HSE06 predicts that a normal Ge–Ge bond carrying an added H atom close to the Ge(001)/GeO2 interface (1.1 Å from interface 1 on the Ge side) (remark: one site in one model; the passivant doesn't stay bonded at the defect; not checked against measurements) has a binding energy ΔE_b at E_F − E_V(Ge) = 0 (reference: H interstitial 6.3 Å into the Ge, positive for a bound state) of 1.44 eV.